Computed values

[DFT (PBE)] monoclinic niobium oxyphosphate in #9, on the lattice of NbSbO5 (remark: doubtful): computed energy band gap = 2.61 eV
[HSE06 hybrid DFT] trigonal YGaN2 in #156, -2.4% biaxial strain in the (0001) plane: computed energy band gap = 2.23 eV
[PBE0@PBE] rhombohedral GaAsP2Se6 in #146: computed energy band gap = 1.65 eV
[DFT (PBE)] trigonal Hf2Se3Te in #164: computed energy band gap = 0.00 eV
[GFN1-xTB (tight binding)] tetragonal HfZr3S8 in #121, at 1.5 GPa: computed energy band gap = 0.64 eV
[PBE0@PBE] tetragonal Na2PtH4 in #139: computed energy band gap = 3.98 eV
[DFT (PBEsol)] W3MoSe6Te2 in Pmm2, -2% uniaxial strain along [001]: computed energy band gap = 0.66 eV
[DFT (PBEsol)] tetragonal HfZr3O8 in #121, +0.5% uniaxial strain along [110]: computed energy band gap = 4.07 eV